First-principles data

formula; system; theory; remark; mean phosphorus–host bond length in the fourth atomic layer under a dimer row [Å]; mean bond length of P to its host neighbors in the ninth layer [Å]
bare diamond(001) (2×1) surface; neutral P atom on C's site, periodic surface cell, 1.01 nm²; r2SCAN+rVV10; "a carrier lies partly on the slab's underside; its electronic state is in doubt; the reference's carrier lies at the surface, so it depends on that one's depth"; 1.68; 1.69